Simulation summary

With OFR2, we obtain for Fe1 Hf2 Ni6 [C2/m] (remark: doubtful: it includes the strain energy of another functional's geometry) an E_f of -0.41 eV atom⁻¹.
With DFT-PBEsol, we obtain for a Sc-on-Mn substitution (Sc_Mn) in Al1 Mn1 [P4/mmm] (1 in 16) a mean density of states in a window of roughly ±0.4 eV centred on E_F of 0.629 states/eV per atom, an electron spin polarization in an energy window around E_F of -33.35 %, a net spin magnetization integrated over the cell of 33.24 Bohr magnetons and a maximum site-projected spin moment of 2.547 Bohr magnetons.
With HISS, we obtain for the Eu1 Ir1 Sn2 (001) surface [Cmcm] (15.0 Å film) a net magnetization of 1.76 μB/atom.
With r2SCAN0, we obtain for an As-on-Se substitution (As_Se) (5-fold site) in Ba2 Se3 [I41md] (1 in 18) a computed largest spacing between adjacent energy levels near the Fermi level of 1.896 eV, a computed E_gap (HOMO-LUMO) of 1.896 eV, a net spin magnetization integrated over the cell of 1 Bohr magnetons and a maximum site-projected spin moment of 0.355 Bohr magnetons.